compound & system & functional & remark & result \\
\hline
Cl adatom on Si/Ti-terminated Ti$_{5}$Si$_{3}$(0001) & - & rev-vdW-DF2 & the program warned about an electronic state & nearest-neighbour Cl_ads–Ti_surf distance 2.50 Å \\
adsorbed cyclo-CH(SiCl$_{3}$)CHCHCHCH on the Si-terminated (210) surface of TiSi (indexed with b < c < a) & - & rev-vdW-DF2 & - & nearest-neighbour Cl_ads–Ti_surf distance 2.94 Å; maximum Cl–Si bond distance in the adsorbate 2.09 Å; r(Si–C) within the adsorbate 1.87 Å; largest C-C bond length inside the adsorbate 1.50 Å \\
WCl$_{6}$ adsorbed on a bare TiN(100) slab & molecularly adsorbed at 0.86 per nm² & vdW-DF2 & at best metastable, as a reacted form is lower in r2SCAN+rVV10 & shortest interfacial Cl-Ti bond, adsorbate Cl to substrate Ti 2.57 Å \\
AlCl3 adsorbed on chlorinated rutile TiO2(110), with 2.6 terminal Cl and 2.6 bridging Cl per nm² & coverage 0.87 per nm², intact & r2SCAN+rVV10 & - & shortest interfacial Cl-Ti bond, adsorbate Cl to substrate Ti 2.57 Å; shortest interfacial Al-O bond, adsorbate Al to substrate O 1.83 Å; largest change in d(Al–Cl) from the free to the adsorbed molecule 0.192 Å \\
atomic Cl adsorbed on bare C54-TiSi2(001) & coverage 0.64 per nm² & rev-vdW-DF2 & the clean slab may have lower forms; the thin slab distorts; the surface is metastable, as it has a lower form; a bond of the surface opens & shortest interfacial Cl-Ti bond, adsorbate Cl to substrate Ti 2.48 Å \\
Me2AlCl on bare TiC(100) & molecularly adsorbed at 0.82 per nm² & vdW-DF2 & - & shortest interfacial Cl-Ti bond, adsorbate Cl to substrate Ti 2.67 Å \\
Cl(ads) on bare Ti(0001), atomic adsorption & surface concentration 0.84E14 cm-2 & RPBE & the slab's magnetism is unchecked & shortest interfacial Cl-Ti bond, adsorbate Cl to substrate Ti 2.54 Å \\